DFT results

reaction Ru(acac)(CO)* → Ru(acac)* + CO* on Al-terminated RuAl(100), acac: acetylacetonate
functional: RPBE//rev-vdW-DF2
remark: this method puts whole depositions too far uphill
reaction energy (each species adsorbed separately): 1.17 eV

alpha-quartz SiO2 (space group No. 154), complex of an Al atom occupying a Si lattice site and a F atom occupying an O lattice site, charge state 0, C1 symmetry
functional: r²SCAN
mean distance from Al to 3 O neighbours (for the defect's Al): 1.693 Å
bond length F-Si (at the defect): 1.656 Å
net spin moment: 0 μB

gas-phase reaction CdEt2 → CdHEt + C2H4
functional: ωB97M(2)//PBE0-D3(BJ)
remark: not checked against measurements
activation enthalpy at 298 K (one step): 211.9 kJ/mol

bare Si0.5Ge0.5(100), with buckled dimers (p(2×2)), one impact of a neutral 50 eV Ar atom, incident at 75° from the normal, on a line that passes 1.98 Å from Ge at the top and 1.95 Å from Si 0.9 Å below the top, slab at 0 K, depths below the host's highest atom, negative above it
functional: r2SCAN molecular dynamics
remark: one trajectory, not a mean
gain in potential energy (at 156.2 fs): 1.04 eV

HF adsorbed on bare TiN(111), ending in Ti, coverage 1.08 per nm², intact
functional: vdW-DF2
remark: at best metastable, as a reacted form is lower in r2SCAN+rVV10
shortest bond from adsorbate F to surface Ti: 2.27 Å

gas-phase ligand exchange between SiBr4 and Si2H6 to form SiHBr3 and SiH3SiH2Br
functional: ωB97M-V//ωB97X-D3(BJ)
remark: not checked against measurements
reaction enthalpy at 298 K: -4.8 kJ/mol
Gibbs energy of reaction at 100 °C and 1 bar: -16.7 kJ/mol
Gibbs energy of reaction at 200 °C and 1 bar: -19.9 kJ/mol
Gibbs energy of reaction at 300 °C and 1 bar: -23.1 kJ/mol
Gibbs energy of reaction at 400 °C and 1 bar: -26.3 kJ/mol

amorphous InGaZnO4 with 6.9 OH per nm², N atom (bonded to 2 C and Sn; accepting an H bond from O) of intact adsorbed Sn(NMe2)4, coverage 0.86 per nm²
functional: PBEsol ΔSCF on r2SCAN+rVV10 geometries
remark: not checked against measurements; one small patch, and a learned potential made the glass; the surface is metastable, as it has a lower form; at best metastable, as a reacted form is lower
core-level N 1s binding-energy shift (relative to N bonded to 2 C and Sn in gaseous Sn(NMe2)4): 0.03 eV

substrate-free Hf0.5Zr0.5O2 film with a thickness of 4 cation layers, cut parallel to the (111) plane of the polar Pca21 crystal, polar c axis, layer-by-layer Hf/Zr ordering, coverage of 4 H2O on each face with 1 H⁺ relocated from the positive to the negative face, both per 45 Å²
functional: r2SCAN+rVV10
remark: not checked against measurements
mean cation Bader charge in cation layer 1 (counted from the polarization's positive face): 2.68 e
mean cation Bader charge in cation layer 2 (counted from the polarization's positive face): 2.68 e
mean cation Bader charge in cation layer 3 (counted from the polarization's positive face): 2.67 e
mean cation Bader charge in cation layer 4 (counted from the polarization's positive face): 2.67 e

NH2/NH-terminated amorphous Si3N4 (4.3 NH2/nm², 4.3 NH/nm²), reaction [C5H9O2]* + MoCl5 → Cl* + [C5H9O2]MoCl4 at a full inhibitor layer of pivalic acid (bound by tBuCOOH + NH2* → C5H9O2* + NH3; 3.4 per nm²), at a gas pressure of 10 Pa, in a 1.16 nm² simulation cell
functional: transition-state theory on HSE06-D3(BJ)//r2SCAN+rVV10
remark: not checked against measurements; from a constrained structure, not a true saddle; its edge-sharing tetrahedra may be unusually reactive; its electronic state is in doubt; one patch of a glass that a learned potential made; the final products' energy is unknown; the slab has a lower form; with estimated vibrations
log10 of the net rate per site in s⁻¹, ignoring competing reactions (250 °C): -51.8
log10 of the net rate per site in s⁻¹, ignoring competing reactions (400 °C): -40.8
log10 of the net rate per site in s⁻¹, ignoring competing reactions (550 °C): -33.7

Ru (space group No. 194), freestanding 1.35 nm (11-20) film, 10-monolayer film, J ∥ [0001], 300 K
functional: r²SCAN
remark: not checked against measurements; magnetic here, unlike the bulk, perhaps spuriously; functionals differ widely on its moments
ballistic conductance per width: 17.7 G₀/nm
ballistic conductance per cross-sectional area: 1.01 ×10¹⁵ S/m²
ratio to the bulk's ballistic conductance per area: 0.604
ratio to the bulk's conductivity (at the same constant relaxation time): 0.346
share of the ballistic conductance in the majority spin channel: 49 %

reaction Ir(C2H4)(acac)* → Ir(acac)* + C2H4* on Ir(211), acac: acetylacetonate
functional: rev-vdW-DF2
remark: this method missed its lab check; DFT didn't follow the whole path
activation barrier from the adsorbed reactant: 0.28 eV

wurtzite Al0.75Sc0.25N with La on 16.7% of the cation sites, (0001) film at +2% biaxial strain, one quasi-random Al28Sc12La8N48 cell, single domain
functional: r2SCAN+rVV10
remark: not checked against measurements
elastic constant C11: 207 GPa
elastic constant C12: 118 GPa
elastic constant C13: 111 GPa
elastic constant C33: 185 GPa
elastic constant C44: 75 GPa